DFT results

| compound | symmetry | case | method | remark | result |
|---|---|---|---|---|---|
| MgCd2ZnTe4 | Cm | - | SCAN | doubtful: it includes the strain energy of another functional's geometry | formation energy -0.6 eV/atom |
| MgPtPd2 | P4/mmm | +2% biaxial strain in the (001) plane | LAK | - | density of states within about 0.2 eV of the Fermi level 0.850 states/eV per atom; mean Fermi velocity 3.961 10⁵ m/s |
| Y3SbBi2 | P-3m1 | - | DFT (PBEsol) | - | lowest optical phonon at the zone centre (negative if imaginary) 71.66 cm⁻¹ |
| CaPtCu2 | R3m | on the lattice of CaNiCu2 | DFT (r2SCAN) | - | mean distance to the nearest neighbour 2.512 Å; mean distance from the Pt site to its 7 nearest neighbours 2.565 Å |
| TiSi5C6 | R3 | - | DFT (r2SCAN) | - | formation energy -0.3 eV/atom |
| CoPt3 | I4/mmm | - | RPA@PBEsol | doubtful: it includes the strain energy of another functional's geometry | formation energy -0.1 eV/atom |
| ZnCd3O4 | P-43m | - | DFT (r2SCAN) | - | volume 15 Å³/atom |
| Ti2SnS5Te | P1 | - | DFT-LDA | - | volume 21 Å³/atom |
| K2PtAs2 | Cmcm | - | DFT (PBEsol) | - | volume 27 Å³/atom |
| Pt4Pd6LiAu | I4/mmm | - | MACE-MPA-0 (machine-learned potential) | - | volume 15 Å³/atom |
| BaSr2Sb2 | P-3m1 | - | PBEsol+D3 | - | lowest optical phonon at the zone centre (negative if imaginary) 73.45 cm⁻¹ |
| BaZn2P2 | I4/mmm | - | hybrid DFT (HSE06) | - | calculated smallest direct gap 1.032 eV |